DFT results

1. K2BaPdV2O8 (P-1): r2SCAN+rVV10 heat of formation -2.46 eV/atom